Simulation summary

We ran HSE06 on Hf3AlAs (#63) and found that its calculated band gap is 0.00 eV.

We ran LDA on Zr3VCN3 (#123) (remark: not the ground state; doubtful: it includes the strain energy of another functional's geometry) and found that its formation energy is -1.59 eV/atom.

We ran r2SCAN on Ag7Zn3 (#12) ((001)-plane biaxial strain: -2%) and found that its longest distance from Ag to its first shell of neighbours is 2.959 Å and its strain normal to the (001) plane is 2.834 %.

When Cs2Sc2Bi2S (#139) is calculated with HSE06, the density of states within about 0.2 eV of the Fermi level is 0.193 states/eV per atom.

We ran PBEsol on ScSbTe (#129) and found that its elastic constant C44 is 26.69 GPa, its Poisson's ratio (Hill average) is 0.285, its longitudinal speed of sound in a polycrystal is 4.251 km/s, its transverse speed of sound in a polycrystal is 2.332 km/s and its elastic Debye temperature is 266.4 K.

When In4GeS3 (#139) (P = 1 GPa) is calculated with MGGAC, the density of states within about 0.2 eV of the Fermi level is 0.257 states/eV per atom.

When MnP-type ZrTe (applied [010]–[001] shear of +4.5%) is calculated with PBEsol, the density of states within about 0.2 eV of the Fermi level is 0.415 states/eV per atom, the energy relative to the unstrained cell is 7.364 meV/atom and the shear stress is 2.184 GPa.

When NbS2 (#194) (input structure in space group P63/mmc) is calculated with rVV10, the density of states within about 0.4 eV of the Fermi level is 0.615 states/eV per atom, the shear modulus (Hill average) is 31.83 GPa, the Young's modulus (Hill average) is 79.12 GPa, the elastic constant C11 is 162.5 GPa, the elastic constant C12 is 48.39 GPa and the elastic constant C13 is 13.84 GPa.